Simulation summary

HSE06 gives monoclinic Al₂GaIn₃AsP₅ in Cm, #8 an energy of formation of -0.47 eV/atom.
r2SCAN gives a neutral Ca antisite on the Mg site (12-fold site) in hexagonal Cu₆Mg₆Ca in P6/mmm, #191 (supercell of 39 atoms) a mean outward shift of the defect site's first shell of neighbours of 0.069 Å and a largest shift of a host atom of 0.093 Å.
r2SCAN gives a (010) slab of orthorhombic In₄Ni₂MgCa in Amm2, #38 (4.2 Å slab) a density of states within about 0.2 eV of the Fermi level of 0.522 states/eV per atom.
r2SCAN+rVV10 gives the (100) surface of Pb2CdS3 in Imm2 (6.3 Å film) (remark: doubtful: it includes the strain energy of another functional's geometry) a surface energy of 0.77 J/m2.
PBEsol predicts that Nb2Ru in I4/mmm has a bulk modulus of 232 GPa.
HSE06 gives a neutral Zr vacancy (site 2 of 2) in Zr4SnC2Sb in P-6m2 (32-atom cell) a density of states within about 0.4 eV of the Fermi level of 0.355 states/eV per atom.
MACE-MPA-0 (machine-learned potential) predicts that B5P2AsSb2 in R3m has a volume of 14.8 Å³/atom.
HSE06 predicts that a (110) slab of orthorhombic CdCu₂SiS₂Te₂ in Fmm2, #42 (5.8 Å slab) has a computed band gap of 2.07 eV.
r2SCAN predicts that a Na dopant on a Sc site in rock-salt scandium monoselenide (1/16 substitution) has a substitution energy of -0.19 eV.
r2SCAN gives Nb2W4PtAl in Pm a density of 14.74 g/cm³, a mean distance to the nearest neighbour of 2.577 Å, a lattice constant a of 5.043 Å, a lattice constant b of 5.062 Å, a lattice constant c of 5.046 Å and a β of the conventional cell of 90.44 °.
LDA gives the (010) surface of TlInF3 in C2/m (8.7 Å film) an ionization energy of 5.75 eV.
PBEsol gives rhombohedral SnLiS₂ in R3̄m, #166 an energy of formation of -0.79 eV/atom.